Calculated properties

Compound  Symmetry  Case  lab value  Functional  Remark  Surface energy [J/m²]
rhombohedral Ti3N2(0001) slab  R-3c  4.8 Å slab  -  WC  doubtful: it includes the strain energy of another functional's geometry  3.13
fcc palladium(001) slab  -  3.9 Å slab  Pd (fcc, Fm-3m): mean surface energy 2.1 J/m²  DFT (PBEsol)  -  1.92
orthorhombic GaAu(100) slab  Pnma  12.4 Å slab  -  r2SCAN meta-GGA  doubtful: it includes the strain energy of another functional's geometry  0.95
orthorhombic NiCoRuGe6(110) slab  Imm2  9.8 Å slab  -  DFT (PBEsol)  -  1.02
ScCo2Si2  I4/mmm  (100) surface, 5.6 Å film  -  SevenNet-0 (machine-learned potential)  -  1.96
chalcopyrite-type CuPN2(110) slab  -  4.6 Å slab  -  PBE+D4  doubtful: it includes the strain energy of another functional's geometry  1.92
orthorhombic ZrHfCN(100) slab  Pmn21  4.8 Å slab  -  DFT (PBE)  -  2.70
δ′-niobium nitride(10-10) slab  P63/mmc  5.1 Å slab  -  rev-vdW-DF2  doubtful: it includes the strain energy of another functional's geometry  2.52
InGaAs2  Pmn21  (100) surface, 4.2 Å film  -  DFT (PBE)  doubtful: it includes the strain energy of another functional's geometry  0.42
bcc molybdenum(110) slab  -  8.9 Å slab  Mo (bcc, Im-3m): mean surface energy 2.2 J/m²  MACE-MPA-0 (machine-learned potential)  -  2.75
rhombohedral NbAlN2(11-20) slab  R-3m  5.8 Å slab  -  PET-MAD-S 1.6 (machine-learned potential)  -  2.75
tetragonal ordered MgS0.5Se0.5(110) slab  P4/mmm  13.3 Å slab  -  r2SCAN meta-GGA  -  0.41
trigonal PtSeTe(10-10) slab  P-3m1  13.6 Å slab  -  PET-OMAD-S (machine-learned potential)  -  0.72
tetragonal ordered Sc0.5Ga0.25Al0.25N(110) slab  P4/mmm  4.3 Å slab  -  DFT (PBEsol)  -  1.13
tetragonal molybdenum dioxide(100) slab  -  9.3 Å slab  -  optB88-vdW  doubtful: it includes the strain energy of another functional's geometry  1.67
trigonal ordered GaP0.5As0.5(11-20) slab  P3m1  7.8 Å slab  -  SevenNet-l3i5 (machine-learned potential)  -  0.56
orthorhombic Co2MoB4(001) slab  Immm  6.2 Å slab  -  DFT (PBEsol)  -  2.74
rhombohedral Ni4Pt2Fe(11-20) slab  R-3m  6.6 Å slab  -  DFT (PBE)  -  1.91
hexagonal tungsten trioxide(11-20) slab  P6/mmm  5.0 Å slab  -  PET-OMAD-S (machine-learned potential)  -  1.94
WIrO4  P21/c  (001) surface, 5.2 Å film  -  r2SCAN meta-GGA  -  0.86
CuZr2  I4/mmm  (110) surface, 9.0 Å film  -  DFT-LDA  doubtful: it includes the strain energy of another functional's geometry  2.02
Ca2Cl3Br  P-6m2  (11-20) surface, 9.4 Å film  -  PET-OMAD-S (machine-learned potential)  -  0.12
zinc-blende InSb  F-43m  (110) surface, 4.7 Å film  -  PW91  doubtful: it includes the strain energy of another functional's geometry  0.33
NiCuAl  P3m1  (11-20) surface, 6.7 Å film  -  EAM (force field)  -  1.53
orthorhombic GaNiPdAs(100) slab  Pmn21  7.0 Å slab  -  MACE-MPA-0 (machine-learned potential)  -  1.00
CoPtNi  P3m1  (11-20) surface, 3.9 Å film  -  PET-OMat-S (machine-learned potential)  -  2.19
monoclinic AlMn2As(100) slab  P21  4.7 Å slab  -  r2SCAN meta-GGA  doubtful: it includes the strain energy of another functional's geometry  0.96
In3AlGaN2Sb3  Cm  (010) surface, 6.0 Å film  -  DFT (PBE)  -  0.32
monoclinic ordered Zr0.5Ti0.5O2(001) slab  P2/c  12.7 Å slab  -  rigid-ion Morse (force field)  -  1.44
orthorhombic ZnMg2O3(010) slab  Immm  8.6 Å slab  -  PBE+D3(BJ)  doubtful: it includes the strain energy of another functional's geometry  1.27
orthorhombic NaKTe(001) slab  Pnma  14.1 Å slab  -  PET-OMat-S (machine-learned potential)  -  0.26
trigonal ZrHf2C3(10-10) slab  P-3m1  5.7 Å slab  -  DFT (PBE)  -  3.76